LiMgPtAs (F-43m); r2SCAN; bulk elastic modulus: 100 GPa
Pd2AuAl (No. 123); AM05; formation energy per atom: -0.6 eV per atom
SmYCo (No. 71), +1% biaxial strain parallel to (100); PBEsol (remark: doubtful); net magnetization: 2.0 Bohr magnetons per atom
In2GaSe2S (No. 156), +3.6% shear, axes [1-100] and [0001]; rev-vdW-DF2; computed direct gap E_g,dir: 0.302 eV
InB7P6As2 (No. 156), -1.6% biaxial strain parallel to (0001); r²SCAN+D3(BJ); computed band gap: 0.0 eV
Ru2CuAl4 (No. 166); SevenNet-0 (machine-learned potential); softest optical mode frequency at q = 0 (negative if unstable): 103.3 cm-1
CsNaCd2P2 (P4mm); HSE06; volume per atom: 28 Å³/atom
V3NbW2Ag2 (No. 25), under 3 GPa; HSE12; D(E) averaged from about 0.2 eV below to about 0.2 eV above E_F: 0.652 states/eV per atom
RhSn2 (Cmce), +1% uniaxial strain along [100]; HSE06; strain energy per atom: 0.895 meV/atom; applied uniaxial stress (σ > 0 for tension): 1.524 GPa
CaAl2Te4 (No. 97); CAM-B3LYP; computed direct gap E_g,dir: 4.863 eV
Ti3GaN2 (No. 194), under 10 GPa; r²SCAN+SOC; D(E) averaged from about 0.4 eV below to about 0.4 eV above E_F: 0.447 states/eV per atom
Cd3Zn3Se5Te (P3m1), +1.6% biaxial strain in the (0001) plane, other dimensions held; PBEsol; average electron effective mass: 0.06 m0